Crystal & Method & r_Cu–Br (new bond in product 1) [Å] & Mayer bond order (MBO) of the newly formed Cu–Br bond in the first product & First product's Hirshfeld charge on copper [e] & H-Cl bond length in the second product (bond formed by the reaction) [Å] & Mayer bond order (MBO) of the newly formed H–Cl bond in the second product \\
\hline
gas-phase reaction CuCl + HBr → CuBr + HCl & ωB97X-D3(BJ) & 2.21 & 0.95 & 0.40 & 1.28 & 0.99 \\